According to MS-PBEl, SnCu2SrSb2 (P-3m1) has a density of states N(E) averaged over approximately EF ± 0.2 eV of 0.184 states/eV per atom. According to optB88-vdW, PtBaTl2O4 (I-4m2) (at the lattice parameters of K2BaPtO4) (remark: doubtful: a missing or small moment may come from starting with too little spin, or none) has a density of states N(E) averaged over approximately EF ± 0.2 eV of 1.259 states/eV per atom. At the vdW-DF-cx level, VKF2Cl2 (P4/mmm) shows a density of states N(E) averaged over approximately EF ± 0.2 eV of 0.526 states/eV per atom, a spin polarization near the Fermi level of 100 % and a largest on-site spin moment of 1.847 Bohr magnetons. According to r²SCAN, Ni2Mg5Ba (Immm) has a density of states N(E) averaged over approximately EF ± 0.2 eV of 0.603 states/eV per atom. At the GGA-PBEsol level, Fe4ReV (F-43m) (ε_biax = -1% in the (001) plane) shows a density of states N(E) averaged over approximately EF ± 0.2 eV of 1.316 states/eV per atom, a spin polarization near the Fermi level of 23.92 %, a largest on-site spin moment of 0.965 Bohr magnetons, a magnetocrystalline anisotropy energy E_MCA (positive favors an easy axis) of 0.010 meV/atom, a magnetocrystalline anisotropy energy density (positive for an easy axis) of 0.139 MJ/m³ and a mL (most magnetic element) of 0.030 Bohr magnetons. According to revTPSS, CuRu3Y2 (R-3m) has a density of states N(E) averaged over approximately EF ± 0.2 eV of 1.049 states/eV per atom. According to r2SCAN+rVV10, hcp lutetium (uniaxially strained by -1.5% along [11-20]) has a density of states N(E) averaged over approximately EF ± 0.2 eV of 1.649 states/eV per atom and an average electron speed at the Fermi level of 3.037 10⁵ m/s. According to PBEsol+SOC, GaPt2Pu2 (P4/mbm) (remark: not the ground state) has a density of states N(E) averaged over approximately EF ± 0.2 eV of 2.463 states/eV per atom, a largest on-site spin moment of 4.487 Bohr magnetons and a maximum absolute local orbital moment of 2.521 Bohr magnetons. According to HSE06+D3(BJ), VZrS2Se2 (P-6m2) has a density of states N(E) averaged over approximately EF ± 0.2 eV of 0.126 states/eV per atom, a spin polarization near the Fermi level of 51.40 % and a largest on-site spin moment of 1.330 Bohr magnetons. According to MVS, CuCo3Nb2 (R-3m) (ε_biax = +2% in the (10-10) plane) has a density of states N(E) averaged over approximately EF ± 0.2 eV of 1.419 states/eV per atom. At the GGA-PBEsol level, Ag2LaRh (Cmcm) shows a density of states N(E) averaged over approximately EF ± 0.2 eV of 0.579 states/eV per atom. According to HSE, CdNi2AgSc4 (R-3m) (at the lattice parameters of Sc4AgNi2Zn) has a density of states N(E) averaged over approximately EF ± 0.2 eV of 0.547 states/eV per atom. According to HSE, aluminum diboride (P6/mmm) (uniaxially strained by +2% along [11-20]) has a density of states N(E) averaged over approximately EF ± 0.2 eV of 0.106 states/eV per atom, a strain energy per atom of 6.020 meV/atom and a uniaxial tensile stress (negative in compression) of 11.37 GPa. According to HSE, La4SnAsTe2 (P2/m) has a density of states N(E) averaged over approximately EF ± 0.2 eV of 0.294 states/eV per atom. According to r2SCAN+rVV10, AgNi4Ca2As3 (P-4m2) has a density of states N(E) averaged over approximately EF ± 0.2 eV of 0.510 states/eV per atom. At the optB88-vdW level, nickel diselenide (R-3m) (at the lattice parameters of NiS2) shows a density of states N(E) averaged over approximately EF ± 0.2 eV of 0.606 states/eV per atom and an average electron speed at the Fermi level of 4.186 10⁵ m/s.